harmonic transition-state theory on rev-vdW-DF2 run on reaction RhCl(CO)2* → RhCl(CO)* + CO* on Si-terminated MnP-type RhSi(011) (axes b < a < c) precovered with 7.6 Cl per nm², 1.58 nm² surface supercell (remark: this method missed its lab check on clean surfaces' barriers; the layer rearranges into a higher form than its reference, and a lower one may exist; any barrier to entering the layer is left out; may be too fast, as any rise to the separated fragments isn't counted) finished: log10 of the reactive sticking coefficient at 300 °C, neglecting site blocking by the layer = 0.0
harmonic transition-state theory on optB88-vdW//rev-vdW-DF2 run on HCHO(ads) → HCO(ads) + H(ads) on Ru(0001) at a CH2CHCH2 precoverage of 2.9 nm⁻², 1.02 nm² surface supercell (remark: the same calculation in rev-vdW-DF2 missed its lab check on clean surfaces' barriers; any barrier to entering the layer is left out) finished: log10 of the reactive sticking coefficient at 300 °C, neglecting site blocking by the layer = 0.0
harmonic transition-state theory on optB88-vdW//rev-vdW-DF2 run on reaction SiH2I2* → SiHI2* + H* on Si-terminated TaSi2(10-12) precovered with 7.9 CH3O per nm², 1.53 nm² surface supercell (remark: the same calculation in rev-vdW-DF2 missed its lab check on clean surfaces' barriers; the layer has a lower arrangement that the search missed; the surface itself rearranges; counts from the reactant's rearranged layer; the top may be too high, as its layer is in a higher form than the reactant's; the search may have missed a lower arrangement of the layer; may include a further rebuilding of the surface) finished: log10 of the reactive sticking coefficient at 300 °C, neglecting site blocking by the layer = -12.3
harmonic transition-state theory on rev-vdW-DF2 run on reaction Mo(CH2CHCH2)Cp(CO)2* → Mo(cyclo[CCHCHCHCH])(CH2CHCH2)(CO)2* + H* on Mo(110) precovered with 11.4 O per nm², 1.75 nm² surface supercell (remark: this method missed its lab check on clean surfaces' barriers; the layer has a lower arrangement that the search missed; the layer rearranges into a higher form than its reference, and a lower one may exist; may be too fast, as any rise to the separated fragments isn't counted) finished: log10 of the reactive sticking coefficient at 300 °C, neglecting site blocking by the layer = -9.8
harmonic transition-state theory on RPBE//rev-vdW-DF2 run on H2 dissociation (H2* → 2 H*) on Ir(211) with 2.2 preadsorbed Cp ligands per nm², 1.82 nm² surface supercell (remark: any barrier to entering the layer is left out; the saddle is mainly another motion than the bond's breaking) finished: log10 of the reactive sticking coefficient at 300 °C, neglecting site blocking by the layer = -3.0
harmonic transition-state theory on RPBE//rev-vdW-DF2 run on elementary step Ti(CH3)Cl3* → TiCl3* + CH3* on the Si-terminated C54-TiSi2(111) slab bearing 17.6 Ti per nm², 1.36 nm² surface supercell (remark: may be too fast, as any rise to the separated fragments isn't counted) finished: log10 of the reactive sticking probability at 300 °C = 0.0
harmonic transition-state theory on optB88-vdW//rev-vdW-DF2 run on the reaction CoCl2* → CoCl* + Cl* on Si-terminated CoSi2(111) precovered with 5.4 CH3 per nm², 1.12 nm² cell (remark: the same calculation in rev-vdW-DF2 missed its lab check on clean surfaces' barriers; the saddle has no imaginary mode on a rigid slab; the surface itself rearranges) finished: log10 of the reactive sticking coefficient at 300 °C, neglecting site blocking by the layer = 0.0
harmonic transition-state theory on optB88-vdW//rev-vdW-DF2 run on reaction Co(iPr-dad)2* → Co(CH3CH(CH3)NCHCNCH(CH3)CH3)(iPr-dad)* + H* on Co/Si-terminated CoSi(100) precovered with 3.8 I per nm², 1.56 nm² cell, iPr-dad: 1,4-diisopropyl-1,4-diazabutadiene (remark: the same calculation in rev-vdW-DF2 missed its lab check on clean surfaces' barriers; the search may have missed a lower arrangement of the layer; any barrier to entering the layer is left out; may be too fast, as any rise to the separated fragments isn't counted) finished: log10 of the reactive sticking coefficient at 300 °C, neglecting site blocking by the layer = 0.0
harmonic transition-state theory on RPBE//rev-vdW-DF2 run on splitting of adsorbed BH2N(C(CH3)(NCH3))(CH3) into surface-bound BH2 and N,N'-dimethylacetamidinate fragments on the (111) face of copper, Me-amd: N,N'-dimethylacetamidinate finished: log10 of the reactive sticking probability at 300 °C = -18.5
harmonic transition-state theory on rev-vdW-DF2 run on surface step AlH(CH3)2(ads) → AlH(CH3)(ads) + CH3(ads) on Al/Ni-terminated NiAl(110) with a preadsorbed CH3 coverage of 7.5 nm⁻², 0.94 nm² surface supercell (remark: this method missed its lab check on clean surfaces' barriers; the barrier may be far too high, as the path may not begin at the reactant's lowest pose; counts from the reactant's rearranged layer; the top may be too high, as its layer is in a higher form than the reactant's) finished: log10 of the reactive sticking coefficient at 300 °C, neglecting site blocking by the layer = -3.8
harmonic transition-state theory on r²SCAN+rVV10//rev-vdW-DF2 run on the reaction Al(CH3)2Cl* → Al(CH3)Cl* + CH3* on Al/Sc-terminated Al3Sc(111) precovered with 2.5 (MeCp) per nm², 2.03 nm² cell (remark: the same calculation in rev-vdW-DF2 missed its lab check on clean surfaces' barriers; the surface itself rearranges; the layer rearranges into a higher form than its reference, and a lower one may exist; may include a further rebuilding of the surface; any barrier to entering the layer is left out; may be too fast, as any rise to the separated fragments isn't counted) finished: log10 of the reactive sticking coefficient at 300 °C, neglecting site blocking by the layer = -2.7
harmonic transition-state theory on r²SCAN+rVV10//rev-vdW-DF2 run on reaction Rh(acac)(cod)* → Rh(CH3C(O)CHC(CH2)O)(cod)* + H* on Rh(111) precovered with 11.4 Al per nm², 1.57 nm² cell, acac: acetylacetonate, cod: 1,5-cyclooctadiene (remark: the same calculation in rev-vdW-DF2 missed its lab check on clean surfaces' barriers; the layer has a lower arrangement that the search missed; the surface itself rearranges; the search may have missed a lower arrangement of the layer; the slab's lower magnetic state isn't used; may be too fast, as any rise to the separated fragments isn't counted) finished: log10 of the reactive sticking probability at 300 °C = 0.0
harmonic transition-state theory on RPBE//rev-vdW-DF2 run on the reaction Ni(CH2CHCH2)2* → Ni(CH2CHCH2)* + CH2CHCH2* on Si-terminated NiSi2(111) precovered with 5.2 I per nm², 1.15 nm² cell (remark: may be too fast, as any rise to the separated fragments isn't counted) finished: log10 of the reactive sticking coefficient at 300 °C, neglecting site blocking by the layer = -12.5
harmonic transition-state theory on RPBE//rev-vdW-DF2 run on the reaction SiH3N(CH3)2* → N(CH3)2* + SiH3* on Si-terminated tetragonal MoSi2(112) precovered with 6.5 Br per nm², 1.24 nm² cell (remark: the layer has a lower arrangement that the search missed; the barrier may be too high, as the path starts above the reactants' lowest state; the surface itself rearranges; may be too fast, as any rise to the separated fragments isn't counted) finished: log10 of the reactive sticking coefficient at 300 °C, neglecting site blocking by the layer = -38.6
harmonic transition-state theory on r²SCAN+rVV10//rev-vdW-DF2 run on Br transfer to the surface (WBr5* → WBr4* + Br*) on the Si-terminated (112) slab of tetragonal WSi2 with a preadsorbed H layer of 7.2 atoms nm⁻², 1.24 nm² surface supercell (remark: the same calculation in rev-vdW-DF2 missed its lab check on clean surfaces' barriers; the layer rearranges into a higher form than its reference, and a lower one may exist; any barrier to entering the layer is left out; may be too fast, as any rise to the separated fragments isn't counted) finished: log10 of the reactive sticking coefficient at 300 °C, neglecting site blocking by the layer = 0.0
harmonic transition-state theory on rev-vdW-DF2 run on reaction SiO* → O* + Si* on Si-terminated Mo3Si(110) precovered with 11.8 O per nm², 1.35 nm² surface supercell (remark: this method missed its lab check on clean surfaces' barriers; the layer has a lower arrangement that the search missed; the barrier may be too high, as the path starts above the reactants' lowest state; the saddle has no imaginary mode on a rigid slab; the surface itself rearranges; the layer rearranges into a higher form than its reference, and a lower one may exist; any barrier to entering the layer is left out) finished: log10 of the reactive sticking coefficient at 300 °C, neglecting site blocking by the layer = 0.0